amorphous InGaZnO4 quenched at 3 K/ps, Zn atom (with a share of the trapped electrons; neighbours O at 2.06 and 2.08 Å; nearest metal Zn at 2.53 Å; 1.34 Å from the defect) at an O vacancy holding one H (charge -1; as H on metal; the missing O was bonded to 2 Ga and 2 Zn; nearest metals Zn at 1.3 Å, Zn at 1.6 Å, Ga at 2.3 Å, In at 2.8 Å and Ga at 3.2 Å)
functional: DFT-r2SCAN
remark: a learned potential made the glass; it may ionize in a larger cell; metals trap two of the electrons, and in HSE06 such forms are almost never as stable as charge +1
number of s electrons gained within the atom's sphere on introducing the defect: 0.13

amorphous In-Ga-Zn oxide (In:Ga:Zn = 5:1:3), In atom (with a share of the trapped electrons; neighbours O at 2.11, 2.14, 2.16 and 2.16 Å; nearest metal In at 2.80 Å; 5.32 Å from the defect) at interstitial H (charge -1; as a hydroxyl; nearest metals Ga at 2.4 Å, Ga at 2.6 Å, Zn at 2.6 Å, In at 2.7 Å and In at 2.8 Å)
functional: DFT-r2SCAN
remark: a learned potential made the glass; it may ionize in a larger cell; metals trap two of the electrons, and in HSE06 such forms are almost never as stable as charge +1; includes a lasting rearrangement of the glass
number of s electrons gained within the atom's sphere on introducing the defect: 0.09